First-principles data

[GGA-PBEsol] interstitial B at the coincidence interface of Si-terminated CoSi2(111) with β-Si3N4(0001), 1 solute per 0.49 nm², 4:1 surface unit cell match, twist angle 0°, Si₃N₄ strain -1.2% and -1.2% (remark: not checked against measurements; an idealized interface, with no sites tried inside the Si3N4; it's nearly two separate defects in one place; depends on the coverage, as the cell is narrow): segregation energy from its most stable form, which pushes one Co off its site into an interstice, in bulk CoSi2 (negative if bound) (most stable site) = 0.02 eV